the reaction Al(C2H5)2(Cp)* → Al(C2H5)2* + (Cp)* on Al/Cu-terminated η2-CuAl(001) (axes b < c < a) was studied in rev-vdW-DF2 (remark: this method puts whole depositions too far uphill; an adsorbate's ring lies on the surface, and has nearly left its metal), where its ΔE of reaction with adsorbates at infinite separation equals -0.36 eV.